| compound | space group | theory | remark | result |
|---|---|---|---|---|
| K3Ho3US8 | R-3m | HSE06 | 4f levels left out | computed VBM–CBM gap 2.78 eV |
| Ag4Sn2Te5 | R-3m | r2SCAN+rVV10 | - | occupied Te 5s band center relative to the Fermi level -11.41 eV; tellurium 5p occupation number per atom 4.5; occupied Te 5p band center relative to the Fermi level -2.79 eV |
| Rb2OsCl5F | I4mm | r2SCAN+rVV10 | - | effective mass of electrons in the (001) plane 27 m0; electron effective mass m_e* along the c direction 45 m0 |
| Fe3RhAs8 | P2/m | r²SCAN | - | EFG tensor eigenvalue V_zz for Rh 7.86 ×10²¹ V/m²; electric field gradient asymmetry η at the rhodium nucleus 0.85 |
| C15H10Br4N2 | P-1 | HSE06 | - | computed minimum vertical gap between the valence and conduction bands 3.42 eV; computed energy gap including spin-orbit interaction 3.33 eV |
| MoPt2Ag | P4/mmm | r²SCAN | - | N(E_F) 0.56 per eV per atom |
| Ti5Ga2C3 | R-3m | r²SCAN | - | N(E_F) 0.29 per eV per atom |
| La4CoN | C2/m | r2SCAN+rVV10 | - | magnetic moment per atom 0.07 μB per atom |
| Ta4NiPt | P4/mcc | r²SCAN | - | cell volume per atom 16.5 Å^3/atom |
| Tl3ZrBr7 | Cm | r2SCAN+rVV10 | - | heat of formation -1.22 eV per atom |
| ScZr2Mn | I4/mmm | r²SCAN | - | plasma frequency ω_p 2.37 eV; square root of the mean-square Fermi velocity 2.12 ×10⁵ m/s; ρ_0 × λ 21.6 ×10⁻¹⁶ Ω m²; smallest principal plasma frequency 2.13 eV; plasma frequency along the direction where it is highest 2.48 eV; resistivity scaling figure of merit ρλ for the best axis 19.1 ×10⁻¹⁶ Ω m² |
| La2CoPt | Amm2 | r²SCAN | - | N(E_F) with SOC 0.59 per eV per atom; cohesion energy calculated with SO coupling 4.91 eV per atom |
| K2HgPdBr6 | P2_1/c | r2SCAN+rVV10 | - | ΔE_hull 18 meV atom⁻¹; E_coh per atom 2.66 eV per atom; mass density 4.64 g/cc; ΔH_f (incl. SOC) -1.068 eV per atom |
| Hf10Sn7 | P-31m | r²SCAN | - | minimum hafnium–tin bond distance d_min 2.79 Å; Hf–Hf nearest-neighbor distance 2.93 Å |
| C9H12N8 | P-1 | r2SCAN+rVV10 | - | electron effective mass m* along a direction tilted 10° from the reciprocal axis b* 2.7 m0; electron mass 10° off the a-axis 6.7 m0 |
| Ti2V3Ni | R-3m | r²SCAN | - | bare conduction-electron plasma energy E_p 3.21 eV; lowest principal unscreened plasma frequency 2.71 eV; lowest plasmon energy 17.96 eV; plasmonic quality factor −ε_1/ε_2 at 633 nm 0.20; solar absorptance α_s (opaque) 36 %; visible light transmittance of a 10 nm film 19 % |
| Zn2NiWO6 | P2_1/c | r2SCAN+U | - | m*_h,b 2.4 m0; hole eff. mass (a direction) 3.1 m0; out-of-plane hole effective mass (⊥ ab) 14 m0 |
| L12 yttrium trialuminide | - | r²SCAN | - | stiffness matrix element C11 176 GPa; stiffness matrix element C12 35.5 GPa; stiffness matrix element C44 70.5 GPa |
| RbNpIrO6 | Imma | r²SCAN | - | cell volume per atom 16.3 Å^3/atom |
| Zr2NiPdAu2In2 | P-4m2 | r²SCAN | - | interband imaginary permittivity ε″ at 3 eV 15; interband imaginary permittivity ε″ at 5 eV 11 |
| La6RuTe5 | C2/m | r2SCAN+rVV10 | - | logarithmic derivative of the magnetic moment with respect to volume 2.29; bulk modulus of elasticity 50.1 GPa |
| Ba2ZrVO6 | I4/mmm | r2SCAN+U | - | hole eff. mass (ab plane) 3.8 m0; hole mass parallel to the c-axis 22 m0 |
| Pd8CuTe2 | Immm | r²SCAN | - | palladium 4d occupation number per atom 9.3; occupied Pd 4d band center relative to the Fermi level -2.82 eV; copper 3d occupation number per atom 9.8; occupied Cu 3d band center relative to the Fermi level -1.95 eV; tellurium 5s occupation number per atom 1.7; occupied Te 5s band center relative to the Fermi level -12.73 eV |
| ScHfAg6 | Pmm2 | r²SCAN | - | color coordinate L* 78; CIELAB red-green coordinate a* 0.00; CIELAB yellow-blue coordinate b* 10; chroma in the CIE L*a*b* colour space 10 |
| LiZn4As3 | R-3m | HSE06 | - | computed VBM–CBM gap 0.70 eV |
| TlLa3S6 | Cmc2_1 | r2SCAN+rVV10 | - | EFG tensor eigenvalue V_zz for Tl -15.1 ×10²¹ V/m²; electric field gradient asymmetry η at the thallium nucleus 0.32 |
| chromium diantimonide | C2/c | r²SCAN | - | stiffness matrix element C46 -5.3 GPa |
| Ba2LaMnTe5 | Cmc2_1 | r2SCAN+rVV10 | - | average QTAIM atomic volume of Ba 28.5 Å^3; average QTAIM atomic volume of La 23.7 Å^3; average QTAIM atomic volume of Mn 16.1 Å^3; average QTAIM atomic volume of Te 46.2 Å^3 |
| YZrTaN3 | P21/m | r²SCAN | - | stiffness matrix element C11 502 GPa; stiffness matrix element C12 110 GPa; stiffness matrix element C13 131 GPa; stiffness matrix element C22 428 GPa; stiffness matrix element C23 139 GPa; stiffness matrix element C33 497 GPa |
| KMgAlCl6 | P-31c | r2SCAN+rVV10 | - | ΔE_hull 43 meV atom⁻¹; E_coh per atom 3.69 eV per atom; mass density 2.18 g/cc |
| SrCaAg2 | Pmma | r²SCAN | - | interband imaginary permittivity ε″ at 0.5 eV 43; interband imaginary permittivity ε″ at 0.75 eV 41; interband imaginary permittivity ε″ at 1 eV 24; interband imaginary permittivity ε″ at 1.25 eV 15; interband imaginary permittivity ε″ at 1.5 eV 12; interband imaginary permittivity ε″ at 2 eV 9.3 |
| Y4ScAl5 | P4/mmm | r²SCAN | - | interband imaginary permittivity ε″ at 0.5 eV 14; interband imaginary permittivity ε″ at 0.75 eV 16; interband imaginary permittivity ε″ at 1 eV 20; interband imaginary permittivity ε″ at 1.25 eV 28; interband imaginary permittivity ε″ at 1.5 eV 36; interband imaginary permittivity ε″ at 2 eV 31 |